Calculated properties

When the etch step CH3F(g) → CH3 (on 3 Ti) + F (on 3 Ti) (CH3F breaking its C-F bond) on clean TiN(111), Ti-terminated (simulation cell with a 0.93 nm² cross-section parallel to the surface) is calculated with r2SCAN+rVV10 (remark: r2SCAN+rVV10's magnetism here may be an artefact), the r(F-C) at the TS, bond broken is 1.67 Å and the minimum possible magnitude of the TS imaginary frequency is 836 cm^-1.